In the lab, MnO2 (pyrolusite, P42/mnm) shows a band gap of 0.25 eV.
Q: What does r2SCAN give for MnO2 (manganese dioxide) [No. 205]?
A: The calculated least direct gap is 1.27 eV.

Q: What does HSE06 give for Sr3Sc2N4 [C2/c]?
A: The calculated least direct gap is 3.17 eV and the calculated band gap with spin-orbit coupling is 3.05 eV.

Q: What does HSE06 give for La12GaSn2VO24 [R-3]?
A: The calculated least direct gap is 1.78 eV and the calculated band gap with spin-orbit coupling is 1.77 eV.

Q: What does HSE06 give for AgC4N3 (silver tricyanomethanide) [No. 46]?
A: The calculated least direct gap is 4.72 eV.